Simulation summary

AuCu3-type Sn$_3$Y in Pm$\bar{3}$m / RPBE + Boltzmann transport (remark: the same calculation in r2SCAN missed its lab check; the phonons aren't converged; the mean free path is too short for Boltzmann transport to be reliable) / electron mean free path λ at 295 K, from the ρλ product and the phonon-limited resistivity: 3.68 nm / current-weighted mean electron scattering length λ$_{mfp}$ at 295 K: 4.05 nm
L12 Ir$_3$Zr / r²SCAN + spin-orbit coupling + Boltzmann transport (remark: the same calculation in r2SCAN missed its lab check) / electron mean free path λ at 295 K, from the ρλ product and the phonon-limited resistivity: 7.65 nm / current-weighted mean electron scattering length λ$_{mfp}$ at 295 K: 9.67 nm
CoSn-type InNi / r²SCAN + spin-orbit coupling + Boltzmann transport (remark: the same calculation in r2SCAN missed its lab check) / a-axis electron mean free path at 295 K, ρλ/ρ$_{ph}$: 13.0 nm / electron mean free path λ along c at 295 K, from the ρλ product and the phonon-limited resistivity: 17.1 nm / current-weighted electron mean free path along the a axis at 295 K: 15.9 nm / c-axis electron mean free path at 295 K (current-weighted average): 18.5 nm
rutile-type IrO$_2$ / RPBE + Boltzmann transport (remark: the same calculation in r2SCAN missed its lab check) / a-axis electron mean free path at 295 K, ρλ/ρ$_{ph}$: 13.4 nm / electron mean free path λ along c at 295 K, from the ρλ product and the phonon-limited resistivity: 12.1 nm / current-weighted electron mean free path along the a axis at 295 K: 15.2 nm / c-axis electron mean free path at 295 K (current-weighted average): 12.7 nm
Heusler AlHfCu$_2$ / PBEsol + Boltzmann transport (remark: the same calculation in r2SCAN missed its lab check) / electron mean free path λ at 295 K, from the ρλ product and the phonon-limited resistivity: 8.75 nm / current-weighted mean electron scattering length λ$_{mfp}$ at 295 K: 8.89 nm
Al3Ir in P63/mmc / r²SCAN + Boltzmann transport (remark: this method missed its lab check; the lattice has imaginary phonons at 295 K in one or more functionals) / a-axis electron mean free path at 295 K, ρλ/ρ$_{ph}$: 14.6 nm / electron mean free path λ along c at 295 K, from the ρλ product and the phonon-limited resistivity: 6.27 nm / current-weighted electron mean free path along the a axis at 295 K: 23.8 nm / c-axis electron mean free path at 295 K (current-weighted average): 14.0 nm
CrB-type CaSi in Cmcm / PBEsol + Boltzmann transport (remark: the same calculation in r2SCAN missed its lab check) / a-axis electron mean free path at 295 K, ρλ/ρ$_{ph}$: 6.92 nm / electron mean free path λ along b at 295 K, from the ρλ product and the phonon-limited resistivity: 7.46 nm / electron mean free path λ along c at 295 K, from the ρλ product and the phonon-limited resistivity: 8.47 nm / current-weighted electron mean free path along the a axis at 295 K: 7.88 nm / λ$_e$ along b (current-weighted, T = 295 K): 9.19 nm / c-axis electron mean free path at 295 K (current-weighted average): 9.72 nm
rock-salt NbC / RPBE + Boltzmann transport (remark: the same calculation in r2SCAN missed its lab check; the mean free path is too short for Boltzmann transport to be reliable) / electron mean free path λ at 295 K, from the ρλ product and the phonon-limited resistivity: 3.22 nm / current-weighted mean electron scattering length λ$_{mfp}$ at 295 K: 3.36 nm
hexagonal Ga$_2$InAu$_2$ in P6$_3$/mmc / RPBE + Boltzmann transport (remark: the same calculation in r2SCAN missed its lab check) / a-axis electron mean free path at 295 K, ρλ/ρ$_{ph}$: 7.11 nm / electron mean free path λ along c at 295 K, from the ρλ product and the phonon-limited resistivity: 5.42 nm / current-weighted electron mean free path along the a axis at 295 K: 7.52 nm / c-axis electron mean free path at 295 K (current-weighted average): 6.34 nm
tetragonal Rh$_2$CaGe$_2$ in I4/mmm / r²SCAN + Boltzmann transport (remark: this method missed its lab check) / a-axis electron mean free path at 295 K, ρλ/ρ$_{ph}$: 12.9 nm / electron mean free path λ along c at 295 K, from the ρλ product and the phonon-limited resistivity: 16.3 nm / current-weighted electron mean free path along the a axis at 295 K: 13.9 nm / c-axis electron mean free path at 295 K (current-weighted average): 16.6 nm
orthorhombic CoW$_2$B$_2$ in Immm / RPBE + Boltzmann transport (remark: the same calculation in r2SCAN missed its lab check) / a-axis electron mean free path at 295 K, ρλ/ρ$_{ph}$: 5.64 nm / electron mean free path λ along b at 295 K, from the ρλ product and the phonon-limited resistivity: 6.09 nm / electron mean free path λ along c at 295 K, from the ρλ product and the phonon-limited resistivity: 5.87 nm / current-weighted electron mean free path along the a axis at 295 K: 5.93 nm / λ$_e$ along b (current-weighted, T = 295 K): 6.58 nm / c-axis electron mean free path at 295 K (current-weighted average): 6.26 nm
Heusler Cu2ZrAl in Fm-3m / r²SCAN + spin-orbit coupling + Boltzmann transport (remark: the same calculation in r2SCAN missed its lab check) / electron mean free path λ at 295 K, from the ρλ product and the phonon-limited resistivity: 7.26 nm / current-weighted mean electron scattering length λ$_{mfp}$ at 295 K: 7.40 nm
D019 Rh$_3$Mo in P6$_3$/mmc / RPBE + Boltzmann transport (remark: the same calculation in r2SCAN missed its lab check) / a-axis electron mean free path at 295 K, ρλ/ρ$_{ph}$: 4.70 nm / electron mean free path λ along c at 295 K, from the ρλ product and the phonon-limited resistivity: 3.80 nm / current-weighted electron mean free path along the a axis at 295 K: 6.28 nm / c-axis electron mean free path at 295 K (current-weighted average): 5.25 nm
alpha-ThSi2-type LaSi$_2$ in I4$_1$/amd / r²SCAN + Boltzmann transport (remark: this method missed its lab check) / a-axis electron mean free path at 295 K, ρλ/ρ$_{ph}$: 6.23 nm / electron mean free path λ along c at 295 K, from the ρλ product and the phonon-limited resistivity: 6.39 nm / current-weighted electron mean free path along the a axis at 295 K: 6.95 nm / c-axis electron mean free path at 295 K (current-weighted average): 6.89 nm
YMgCu4 in F-43m / RPBE + Boltzmann transport (remark: the same calculation in r2SCAN missed its lab check) / electron mean free path λ at 295 K, from the ρλ product and the phonon-limited resistivity: 9.80 nm / current-weighted mean electron scattering length λ$_{mfp}$ at 295 K: 10.6 nm
NaCl-type SnAs / PBEsol + Boltzmann transport (remark: the same calculation in r2SCAN missed its lab check; the phonons aren't converged) / electron mean free path λ at 295 K, from the ρλ product and the phonon-limited resistivity: 12.5 nm / current-weighted mean electron scattering length λ$_{mfp}$ at 295 K: 12.8 nm
hexagonal Pd$_2$Si in P$\bar{6}$2m / r²SCAN + Boltzmann transport (remark: this method missed its lab check; the phonons aren't converged) / a-axis electron mean free path at 295 K, ρλ/ρ$_{ph}$: 8.91 nm / electron mean free path λ along c at 295 K, from the ρλ product and the phonon-limited resistivity: 7.87 nm / current-weighted electron mean free path along the a axis at 295 K: 9.36 nm / c-axis electron mean free path at 295 K (current-weighted average): 8.59 nm
orthorhombic ScGe in Cmcm / r²SCAN + Boltzmann transport (remark: this method missed its lab check) / a-axis electron mean free path at 295 K, ρλ/ρ$_{ph}$: 8.21 nm / electron mean free path λ along b at 295 K, from the ρλ product and the phonon-limited resistivity: 9.02 nm / electron mean free path λ along c at 295 K, from the ρλ product and the phonon-limited resistivity: 6.71 nm / current-weighted electron mean free path along the a axis at 295 K: 8.37 nm / λ$_e$ along b (current-weighted, T = 295 K): 9.17 nm / c-axis electron mean free path at 295 K (current-weighted average): 7.46 nm
PtAg3 in Pm-3m / PBEsol + Boltzmann transport (remark: the same calculation in r2SCAN missed its lab check) / electron mean free path λ at 295 K, from the ρλ product and the phonon-limited resistivity: 35.8 nm / current-weighted mean electron scattering length λ$_{mfp}$ at 295 K: 39.4 nm
tetragonal Pd$_2$CaP$_2$ in I4/mmm / PBEsol + Boltzmann transport (remark: the same calculation in r2SCAN missed its lab check) / a-axis electron mean free path at 295 K, ρλ/ρ$_{ph}$: 5.91 nm / electron mean free path λ along c at 295 K, from the ρλ product and the phonon-limited resistivity: 9.10 nm / current-weighted electron mean free path along the a axis at 295 K: 7.24 nm / c-axis electron mean free path at 295 K (current-weighted average): 9.73 nm
cubic ZrP in Fm$\bar{3}$m / r²SCAN + spin-orbit coupling + Boltzmann transport (remark: the same calculation in r2SCAN missed its lab check; the mean free path is too short for Boltzmann transport to be reliable) / electron mean free path λ at 295 K, from the ρλ product and the phonon-limited resistivity: 3.42 nm / current-weighted mean electron scattering length λ$_{mfp}$ at 295 K: 3.65 nm
tetragonal SnP / r²SCAN + Boltzmann transport (remark: this method missed its lab check) / a-axis electron mean free path at 295 K, ρλ/ρ$_{ph}$: 15.0 nm / electron mean free path λ along c at 295 K, from the ρλ product and the phonon-limited resistivity: 15.0 nm / current-weighted electron mean free path along the a axis at 295 K: 15.6 nm / c-axis electron mean free path at 295 K (current-weighted average): 14.3 nm
tetragonal Ta$_2$Si in I4/mcm / r²SCAN + spin-orbit coupling + Boltzmann transport (remark: the same calculation in r2SCAN missed its lab check) / a-axis electron mean free path at 295 K, ρλ/ρ$_{ph}$: 5.75 nm / electron mean free path λ along c at 295 K, from the ρλ product and the phonon-limited resistivity: 6.62 nm / current-weighted electron mean free path along the a axis at 295 K: 6.38 nm / c-axis electron mean free path at 295 K (current-weighted average): 7.29 nm
tetragonal BeTa$_2$ in I4/mcm / RPBE + Boltzmann transport (remark: the same calculation in r2SCAN missed its lab check; the mean free path is too short for Boltzmann transport to be reliable) / a-axis electron mean free path at 295 K, ρλ/ρ$_{ph}$: 3.52 nm / electron mean free path λ along c at 295 K, from the ρλ product and the phonon-limited resistivity: 3.72 nm / current-weighted electron mean free path along the a axis at 295 K: 3.96 nm / c-axis electron mean free path at 295 K (current-weighted average): 4.08 nm